Calculated properties

- C14H14CuIN2O2 (Pc): r2SCAN+rVV10 electrons per atom (filled shells, N 2p) 3.2, band centre from the valence band top (filled shells, N 2p) -5.69 eV, electrons per atom (filled shells, H 1s) 0.6, band centre from the valence band top (filled shells, H 1s) -6.69 eV, electrons per atom (filled shells, Cu 3d) 9.7, band centre from the valence band top (filled shells, Cu 3d) -1.11 eV
- PbSrCs2Cl6 (Fm-3m, no. 225): r2SCAN+rVV10 nearest neighbours (Sr–Cl) 2.81 Å, nearest neighbours (Pb–Cl) 2.82 Å, nearest neighbours (Cs–Cl) 3.98 Å
- Ni5Fe3 (Cmmm, no. 65): r²SCAN plasma frequency 6.47 eV, rms Fermi velocity 5.79 ×10⁵ m/s, resistivity times mean free path 9.46 ×10⁻¹⁶ Ω m², lowest plasma frequency 6.28 eV, highest plasma frequency 6.63 eV, resistivity times mean free path along best axis 9.05 ×10⁻¹⁶ Ω m²
- strontium tantalum oxynitride (Ama2, no. 40): r²SCAN mean Bader charge (Sr) 1.60 e, mean Bader charge (Ta) 2.83 e, mean Bader charge (O) -1.38 e, mean Bader charge (N) -1.67 e
- ZnPtNiHf (I-4m2, no. 119): r²SCAN quadrupole coupling size (Ni) 18.1 MHz, highest NQR line (Ni) 9.04 MHz, field gradient Vzz (Zn) 0.39 ×10²¹ V/m², field gradient's asymmetry (Zn) 0.00, quadrupole coupling size (Zn) 1.16 MHz, highest NQR line (Zn) 0.349 MHz
- Tm2GeAt2 (P-3m1): r2SCAN+rVV10 shifted to the HSE06 gap refractive index at long wavelengths 3.28, electronic permittivity 10.7, refractive index at 589 nm 3.04, birefringence at long wavelengths 0.627, birefringence at 589 nm 0.248, onset of direct absorption at 1 per μm 1.09 eV
- CrV (Pm-3m, no. 221): r²SCAN interband ε2 (0.5 eV) 19, interband ε2 (0.75 eV) 6.0, interband ε2 (1 eV) 9.7, interband ε2 (1.25 eV) 7.2, interband ε2 (1.5 eV) 9.4, interband ε2 (2 eV) 23
- Bi2LaO4Se (P4/mmm, no. 123): r²SCAN bulk modulus 59 GPa
- RuMnBiO6 (P42nm, no. 102): r2SCAN+U field gradient Vzz (Bi) -14.2 ×10²¹ V/m², field gradient's asymmetry (Bi) 0.62, quadrupole coupling size (Bi) 144 MHz, highest NQR line (Bi) 23.3 MHz, field gradient Vzz (Mn) -6.66 ×10²¹ V/m², field gradient's asymmetry (Mn) 0.54
- Ga3AuPt4Y2 (P-4m2, no. 115): r²SCAN states at Fermi level with spin-orbit coupling 0.40 per eV per atom
- YAgS2O8 (P21/m, no. 11): r2SCAN + spin-orbit coupling valence spin splitting 0.00 meV, valence spin splitting coefficient α 0.00 eV Å, conduction spin splitting 0.00 meV, conduction spin splitting coefficient α 0.00 eV Å
- PbCuHo (P63mc, no. 186): r²SCAN (remark: metallic, and in good metals electrons carry most of the heat) bulk over shear modulus 1.52, longitudinal sound speed 3.69 km/s, transverse sound speed 2.18 km/s, mean sound speed 2.42 km/s, Debye temperature 257 K, minimum lattice thermal conductivity 0.57 W/(m K)
- NiTeSe (Cm, no. 8): r2SCAN+rVV10 colour CIELAB (L*) 81, colour CIELAB (a*) -1, colour CIELAB (b*) 4, colour CIELAB (C*) 4
- Sn2Ti3ScN2 (P3m1, no. 156): r²SCAN volume 15.0 Å³ per atom
- Nb2IrSi2 (P4/mbm): r²SCAN resistivity times mean free path along worst axis 16.3 ×10⁻¹⁶ Ω m²
- Mn2CoRu (P4/mmm): r²SCAN magnetic moment 1.82 μB per atom